Calculated properties

crystal, space group, case, functional, result
trigonal lithium indium molybdenum oxide LiInMo₃O₈, "P3m1, trigonal", electron self-trapping, DFT-r2SCAN, self-trapping energy 0.31 eV; level position below the CBM 0.77 eV; structural distortion energy ΔE_dist 0.46 eV; activation energy for hopping 0.11 eV
cubic strontium manganese titanium oxide Sr₂MnTiO₆ (110) surface, "Fm3̄m, cubic", "top layer half a plane of O, then Sr₂MnTiO₂", r2SCAN+U, surface energy 1.4 J m-2
monoclinic Sc₂GeTe₄, "C2/m, monoclinic", "Zr_Sc, in the growth limit that most favours this defect", r2SCAN+rVV10 with HSE06 band edges, defect formation energy with EF halfway between the VBM and CBM 0.58 eV
rhombohedral potassium scandium oxide KScO₂, "R3̄m, rhombohedral", Fe_Sc, DFT-HSE06, transition level ε(2+/+) measured from the VBM 0.65 eV; transition level ε(2+/+) measured down from the CBM 4.71 eV; transition level ε(+/0) measured from the VBM 0.83 eV; transition level ε(+/0) measured down from the CBM 4.53 eV; transition level ε(0/-) measured from the VBM 3.27 eV; transition level ε(0/-) measured down from the CBM 2.09 eV